crystal, theory, remark, result
"BiVO4 (010) [C2/c]/TlF (100) [Pbcm] interface, lattice match 2", r²SCAN+rVV10, -, work of separation 0.377 J/m²; shortest distance across the interface 3.13 Å; interface dipole (ID) 0.626 eV
GeO2 (110) [P42/mnm]/AlAs (110) [F-43m] interface, r²SCAN+rVV10, -, work of separation 0.875 J/m²; shortest distance across the interface 1.81 Å; interface dipole (ID) 1.74 eV
"SrTiO3 (100) [Pm-3m]/Bi2Al4O9 (001) [Pbam] interface, lattice match 2", r²SCAN+rVV10, -, work of separation 0.939 J/m²; shortest distance across the interface 2.00 Å; interface dipole (ID) 1.12 eV
Fm-3m NiO(100) on Fm-3m MgO(100), r²SCAN+rVV10, -, work of separation 2.73 J/m²; shortest distance across the interface 2.07 Å; interface dipole (ID) 0.982 eV
Bi2S3 (100) [Pnma]/Sb2Se3 (100) [Pnma] interface, r²SCAN+rVV10, -, work of separation 0.481 J/m²; shortest distance across the interface 3.41 Å; interface dipole (ID) 0.151 eV
Pt (001)/ThO2 (110) (fluorite structure) interface, r²SCAN+rVV10, this method failed a lab check: a work of adhesion's change between two substrates, "work of separation 1.55 J/m²; effective work of adhesion min(W_sep, 2γ_metal) 1.55 J/m²; contact angle 112 deg"
LiI (100) [Fm-3m]/TiO2 (100) [P42/mnm] interface, r²SCAN+rVV10, -, work of separation 0.187 J/m²; shortest distance across the interface 2.07 Å; interface dipole (ID) 0.617 eV
Cu (110) [Fm-3m]/Mo5Ge3 (110) [I4/mcm] interface, r²SCAN+rVV10, -, work of separation 3.75 J/m²; shortest distance across the interface 2.35 Å; Φ(film) − Φ(substrate) 0.00860 eV